DFT results

| Crystal | Symmetry | Functional | Mean electron mass [m_e] |
|---|---|---|---|
| ordered Mg0.2Hg0.8S | R3m | HSE06 | 0.09 |